| Crystal | Symmetry | lab value | Functional | Superconducting temperature by isotropic Eliashberg theory [K] |
|---|---|---|---|---|
| yttrium zirconium copper silicide (YZrCu₄Si₄) | P4/mmm | - | isotropic Eliashberg theory in PBEsol | 0.0 |
| BaSr2Ca | Fm-3m | - | isotropic Eliashberg theory in PBEsol | 0.0 |
| CuS | F-43m | CuS (covellite, P63/mmc): superconducting temperature = 1.6 K | isotropic Eliashberg theory in PBEsol | 1.5 |
| A15 triniobium tin | Pm3̄n | superconducting temperature = 18.05 K (A15) | isotropic Eliashberg theory in PBEsol | 20.6 |
| SrAlSi | P-6m2 | SrAlSi (phase not stated): superconducting temperature = 5.1 K | isotropic Eliashberg theory in PBEsol | 4.5 |
| PdTeSe | P2₁3 | - | isotropic Eliashberg theory in PBEsol | 3.7 |
| lithium zirconium phosphide (LiZr₃P₄) | Pm3̄m | - | isotropic Eliashberg theory in PBEsol | 0.6 |
| HfTiTc | I4mm | - | isotropic Eliashberg theory in PBEsol | 9.5 |
| Ac-Cu compound Ac₂Cu | I4/mmm | - | isotropic Eliashberg theory in PBEsol | 4.7 |
| Ba-Ca-Au compound BaCa₂Au₄ | Immm | - | isotropic Eliashberg theory in PBEsol | 0.0 |
| calcium lanthanum antimonide (CaLa₃Sb₂) | I4mm | - | isotropic Eliashberg theory in PBEsol | 1.8 |
| Zr-Os compound Zr₂Os | I4/mcm | - | isotropic Eliashberg theory in PBEsol | 1.2 |
| MAX-phase Hf₂SnN | - | - | isotropic Eliashberg theory in PBEsol | 0.6 |
| ScTiN2 | R-3m | - | isotropic Eliashberg theory in PBEsol | 1.2 |
| Li-Ag-In compound Li₂AgIn | F4̄3m | - | isotropic Eliashberg theory in PBEsol | 0.1 |
| lithium zinc silicide (LiZnSi) | F4̄3m | - | isotropic Eliashberg theory in PBEsol | 1.0 |